formula	symmetry	functional	result
Sn<sub>4</sub>In<sub>2</sub>NiLu<sub>2</sub>	Cmmm	DFT-r2SCAN	V/N 23.2 Å3/atom
Ta<sub>4</sub>B<sub>3</sub>	Cmcm	DFT-r2SCAN	ΔE<sub>f</sub> -0.77 eV/atom